Calculated properties

According to rev-vdW-DF2, CdMe2 adsorbed on bare Cu(111) (coverage 1.14 per nm², reacted: split into CdCH3 (on Cu) and CH3 (on Cu), 1 Cd-C bond opened) (remark: the same calculation in r2SCAN+rVV10 missed its lab check; other products may be lower) has a reactive adsorption energy from the gas (negative if exothermic) of -1.21 eV.

According to r2SCAN+rVV10, the reaction Si-H + H2O → Si-OH + H2 of one molecule with one Si-H bond in hydrogenated a-SiCN containing 21 atom % H (Si46N32C26H28 supercell) (at one 1.46 Å bond picked as typical, with the attacked Si bonded to 1 H and 3 N, and the leaving H to 1 Si, before the molecule comes) (remark: the glass is a bond-switching model) has a Bader charge of the attacked Si of 2.98 e and a Bader charge of the leaving H of -0.67 e.

According to harmonic transition-state theory on r2SCAN+rVV10//rev-vdW-DF2, the surface reaction SiHCl3(ads) → SiCl3(ads) + H(ads) on Co/Si-terminated CoSi(100) initially covered with 7.7 O adatoms per nm² (A = 1.17 nm²) (remark: the same calculation in rev-vdW-DF2 missed its lab check on clean surfaces' barriers; the surface itself rearranges; the energy of spin polarization is rev-vdW-DF2's; the layer rearranges into a lower form than its reference; an adsorbed state may be short-lived; the layer has a lower arrangement that the search missed; counts from the reactant's rearranged layer; the barrier may be too low, as DFT didn't follow the whole path; the slab's lower magnetic state isn't used) has a log10 of the backward rate constant in s⁻¹ (300 °C, per site at unit coverages) of -3.3.

At the CCSD(T)//ωB97X-D3(BJ) level, the gas-phase protolysis Ni(CH2CHCH2)Cp + HCl → NiCpCl + CH3CHCH2 (remark: the same calculation in ωB97M-V missed its lab check on transition metals' reaction enthalpies; a large T1 diagnostic) shows a reaction enthalpy at 298 K of -16.3 kJ/mol.

At the B2GP-PLYP-D3(BJ)//ωB97X-D3(BJ) level, the gas-phase dissociative ionization e⁻ + RuCp2 → RuCp⁺ + Cp + 2 e⁻ (remark: not checked against measurements) shows a thermochemical threshold energy at 0 K of 11.89 eV.

According to optB88-vdW//rev-vdW-DF2, *CH3CH(CH3)CH(CH3)CH3 → *CH3CH(CH3)C(CH3)CH3 + *H over Ru(10-11) (remark: not checked against measurements) has a reaction energy (each species adsorbed separately) of 0.09 eV.

According to rev-vdW-DF2, Sn_6 cluster on Si(111):H with each top-layer Si atom bonded to one H (most stable configuration found, no reaction with the surface) (remark: the same calculation in r2SCAN+rVV10 missed its lab check; the program warned about an electronic state) has a binding energy per atom against free atoms (positive if bound) of 2.74 eV.

According to LAK on r2SCAN geometries, an In atom (bonded to 5 O; 3.73 Å from the defect) at interstitial H (charge -1; as H on metal; nearest metals Zn at 1.6 Å, Zn at 1.8 Å, Ga at 3.0 Å, Zn at 3.4 Å and Zn at 3.4 Å) in a-InGaZnO4 (cooling rate 3 K/ps) (remark: such values missed their lab check, which had only other elements; a learned potential made the glass; usually not the lowest form at this charge; includes a lasting rearrangement of the glass) has a quadrupole coupling C_Q of ¹¹⁵In of 209 MHz.

At the r2SCAN+rVV10 level, one Li atom on a free-standing trigonal-prismatic (1H) MoSe2 monolayer missing one Se atom from its upper face (TS for passing through the sheet) (remark: the top is a crossing of two electronic states) shows a deformation energy of the sheet of 2.15 eV.

At the r2SCAN-D4//ωB97X-D3(BJ) level, gaseous MoO2Cl (name: chlorodioxomolybdenum) (remark: not checked against measurements; a ground state's spin is unsure) shows an adiabatic electron affinity of 2.33 eV and an anion vertical detachment energy of 2.65 eV.

At the LAK on r2SCAN geometries level, an H atom (neighbours Ga at 1.55 Å (which has 3 O); nearest O at 2.65 and 2.65 Å) at an O vacancy holding one H (charge +1; as H on metal; the missing O was bonded to 2 Ga and 1 Zn; nearest metals Ga at 1.7 Å, Zn at 2.9 Å, Ga at 3.0 Å, Zn at 3.4 Å and Zn at 3.4 Å) in amorphous Ga-Zn-O with Ga:Zn = 1:2 (remark: such values missed their lab check, which had only other elements; a learned potential made the glass) shows a quadrupole coupling C_Q of ²H of 0.079 MHz and a field-gradient asymmetry η of 0.01.

At the ωB97M-V//ωB97X-D3(BJ) level, the gas-phase dissociation SnMe3(NHtBu) → SnMe3 + NHtBu (remark: not checked against measurements) shows a bond dissociation energy at 0 K of 3.08 eV.